{"formula": "wurtzite Al0.75Sc0.25N alloyed with B at 8.33% of the cation sites", "case": "zero stress, one Al32Sc12B4N48 special quasirandom structure (SQS)", "xc": "HSE06", "remark": "this method missed its lab check", "calculated energy band gap (counting any defect levels) [eV]": 3.43}